Calculated properties

r²SCAN gives MgZn$_5$Se$_6$ [R3] an electron effective mass m* of 0.14 m₀.

HSE06 predicts that NbV$_5$ [Cmmm] has a computed VBM–CBM gap of 0.00 eV.

HSE06 predicts that Cs2ZnSi [Cmcm] (-2% biaxial strain in the (001) plane) has a cell volume per atom of 38.0 Å3/atom.

WC gives CoNi$_4$Cu$_3$ [P2/m] (+2% equibiaxial strain in (001), other strain components zero) a DOS near E$_F$ (about ±0.2 eV) of 1.161 states/eV per atom, a near-E$_F$ spin polarization of -63.41 % and a highest spin moment of any atom of 1.757 μ_B.

PBEsol predicts that BaLaZnNbO$_6$ [P1] (-1% [001] uniaxial strain) has a cell volume per atom of 13.0 Å3/atom.

HSE06 gives Re3Fe [P63/mmc] a computed VBM–CBM gap of 0.00 eV.

PBEsol predicts that Au$_2$PbGa$_2$ [P6$_3$/mmc] (remark: doubtful) has a DOS near E$_F$ (about ±0.2 eV) of 0.355 states/eV per atom, a VRH shear modulus G of 17.25 GPa, a Hill Young's modulus E$_H$ of 48.29 GPa, a Voigt-Reuss-Hill Poisson ratio ν$_{VRH}$ of 0.400, a longitudinal sound velocity v$_l$ (polycrystalline) of 2.984 km/s and a transverse acoustic velocity v$_T$ in polycrystalline form of 1.219 km/s.

HSE06+D3 predicts that SiH$_8$ [I$\bar{4}$m2] (remark: without LO-TO splitting) has a highest-frequency Γ mode without LO–TO splitting of 4339 cm-1.

PBEsol predicts that Al4GaNP4 [Imm2] (+1% uniaxial strain along [001]) has a cell volume per atom of 18.2 Å3/atom.

PET-OMat-S (machine-learned potential) gives Fe3IrN [Pm-3m] an enthalpy of formation of -0.03 eV atom⁻¹.

PBEsol gives Ca$_2$CO$_4$ [Pnma] a computed VBM–CBM gap of 3.77 eV.

PET-MAD-S 1.6 (machine-learned potential) predicts that cubic perovskite BaMoO3 [Pm-3m] has a longitudinal sound velocity v$_l$ (polycrystalline) of 6.351 km/s, a transverse acoustic velocity v$_T$ in polycrystalline form of 3.560 km/s and a Debye temperature from elastic constants of 499.3 K.

rev-vdW-DF2 gives Ag$_9$Li [Pmmm] (lattice fixed to that of Ag$_9$Cu) a computed VBM–CBM gap of 0.00 eV.

HISS predicts that Ge$_2$C$_3$ [Imma] has a computed VBM–CBM gap of 0.00 eV.

HISS gives C$_{24}$H$_{10}$F$_{24}$N$_{10}$Rh$_2$ [P$\bar{1}$] (under 0.5 GPa pressure) a computed VBM–CBM gap of 5.27 eV.

r2SCAN+D3(BJ) predicts that C9H5N [P-1] (at 1 GPa) (remark: without LO-TO splitting) has a highest-frequency Γ mode without LO–TO splitting of 3220 cm-1.